1. LiNiN (P2₁/c, no. 14): r2SCAN+rVV10, with faces that a learned potential relaxed and DFT didn't formation energy of a 5 nm nanoparticle from MLIP-relaxed slabs (no DFT relaxation) -0.190 eV/atom
2. KCaBi (Pnma, no. 62): r2SCAN+rVV10, with faces that a learned potential relaxed and DFT didn't formation energy of a 5 nm nanoparticle from MLIP-relaxed slabs (no DFT relaxation) -0.732 eV/atom